Calculated properties

Cl_Sc substitutional defect at the Σ3 (112)[1-10] symmetric tilt GB in Al3Sc (L1_2), solute replacing Sc at 2.2 Å from the GB plane, coverage of 1 atom per 1.64 nm² by r²SCAN (remark: not checked against measurements; the solute relaxes over 1 Å off that site) → solute binding energy relative to a substitutional site in bulk Al3Sc, negative if bound -0.41 eV